{"formula": "amorphous HfO2 with 6.7 OH per nm²", "case": "1.20 nm² cell", "xc": "r²SCAN+rVV10", "remark": "one patch of a glass that a learned potential made", "energy of the slab's highest occupied electronic state, with the vacuum level at zero [eV]": -5.67, "LUMO level of the slab relative to vacuum [eV]": -1.39}
{"formula": "fluorinated anatase TiO2(101), with 5.2 terminal F and 5.2 bridging F per nm²", "case": "etch step *TiF2 + *O + HF(g) + HF(g) → *TiF2-F + *O-H + HF(g) (HF splitting its H-F bond over TiF2 and O, with a second HF as the proton's relay), 1.16 nm² slab model", "xc": "r²SCAN+rVV10", "vacuum-aligned highest occupied level of the product slab, free of gaseous products [eV]": -9.67, "vacuum-referenced energy of the slab's lowest unoccupied state after reaction and desorption of any volatile product [eV]": -6.74, "change in perpendicular dipole moment per cell from the starting surface to the end of the step (positive towards the vacuum, any evolved gas removed) [e Å]": 0.00}
{"formula": "hydroxylated α-Al2O3(0001) at 15.3 bridging OH per 100 Å² after adsorbing 0.7 HCl per 100 Å²", "case": "A = 1.37 nm² per surface cell", "xc": "HSE06//r²SCAN+rVV10", "energy of the slab's highest occupied electronic state, with the vacuum level at zero [eV]": -7.27, "LUMO level of the slab relative to vacuum [eV]": -1.24}
{"formula": "(2×1)-reconstructed Ge(100) surface with each dimer atom capped by a single H", "case": "etch step (*Ge)2(*GeH)GeF + HCl(g) → (*Ge)2GeClF + *GeH2 (HCl breaking the Ge-Ge dimer bond), 1.28 nm² slab model", "xc": "r²SCAN+rVV10", "remark": "its k-points omit Γ, so the gap may be too wide", "vacuum-referenced highest occupied eigenvalue of the slab prior to the step [eV]": -5.22, "E_LUMO − E_vac of the slab before reaction [eV]": -3.83}
{"formula": "initially bare Si(100), with buckled dimers (p(2×2)), after adsorbing 6.8 F per nm²", "case": "1.18 nm² cell", "xc": "r²SCAN+rVV10", "remark": "this method missed its lab check on level shifts", "energy of the slab's highest occupied electronic state, with the vacuum level at zero [eV]": -6.71, "LUMO level of the slab relative to vacuum [eV]": -5.48}
{"formula": "amorphous SiO2 surface bearing 4.1 OH groups per nm²", "case": "full inhibitor layer of 1,3-dimethylimidazol-2-ylidene (bound by IMe + H* → C5H9N2*), 1.45 nm² supercell, coverage of 0.7 molecules/nm²", "xc": "r²SCAN+rVV10", "remark": "one more molecule would fit; one patch of a glass that a learned potential made; the slab has a lower form", "top of the occupied states of the slab on the absolute (vacuum) energy scale [eV]": -6.53, "slab CBM vs. vacuum [eV]": -1.88}
{"formula": "initially unpassivated, dimerized diamond (100) in the symmetric (2×1) structure, after adsorbing 2.0 hydrogen atoms per nm²", "case": "A = 1.01 nm² per surface cell", "xc": "HSE06//r²SCAN+rVV10", "remark": "r2SCAN+rVV10 missed its lab check on level shifts; r2SCAN+rVV10's magnetism here may be an artefact", "energy of the slab's highest occupied electronic state, with the vacuum level at zero [eV]": -6.03, "LUMO level of the slab relative to vacuum [eV]": -3.49}
{"formula": "hydroxylated β-Ga2O3(010), with 5.8 terminal OH and 5.8 bridging OH per nm²", "case": "etch step *Ga + *OH + HF(g) → *Ga-F + H2O(g) (HF turning OH into H2O), 1.37 nm² slab model", "xc": "r²SCAN+rVV10", "vacuum-referenced highest occupied eigenvalue of the slab prior to the step [eV]": -6.92, "E_LUMO − E_vac of the slab before reaction [eV]": -3.52, "μ⊥(TS) − μ⊥(initial surface) per cell, positive toward the vacuum [e Å]": -0.19}
{"formula": "(0001) surface of β-Si3N4 covered with NH2 (6.0 nm⁻²) and NH (6.0 nm⁻²)", "case": "reaction N-SiH2I* + H → N-SiHI* + H2 (hydrogen abstraction by a radical; following N-H* + SiH2I2 → N-SiH2I* + HI; the grafted Si is bonded to one NH of the surface), lateral cell size 1.50 nm²", "xc": "r²SCAN+rVV10", "position of the slab's highest filled level on the vacuum scale prior to the reaction step [eV]": -4.80, "vacuum-referenced LUMO level of the slab prior to the reaction [eV]": -0.94, "vacuum-aligned highest occupied eigenvalue of the slab in the final state without any gas-phase product [eV]": -4.87, "vacuum-referenced LUMO level of the slab after the step and desorption of any gaseous product [eV]": -2.93}
{"formula": "Si0.5Ge0.5(100) (2×1) reconstruction with one H on each atom of the dimers", "case": "A = 1.23 nm² per surface cell", "xc": "HSE06//r²SCAN+rVV10", "remark": "one random arrangement of the alloy", "energy of the slab's highest occupied electronic state, with the vacuum level at zero [eV]": -5.24, "LUMO level of the slab relative to vacuum [eV]": -3.40}
{"formula": "AlN(10-10), with one NH2 on each top Al and one H on each top N", "case": "reaction NH2* + aniline → NHPh* + NH3 (surface group's replacement), 0.93 nm² cell", "xc": "r²SCAN+rVV10", "position of the slab's highest filled level on the vacuum scale prior to the reaction step [eV]": -5.28, "vacuum-referenced LUMO level of the slab prior to the reaction [eV]": -1.14, "change in the slab's outward dipole per supercell on going from the initial surface to the saddle point [e Å]": -0.18, "TS partial charge on the reacting Al atom (Hirshfeld partitioning) [e]": 0.47}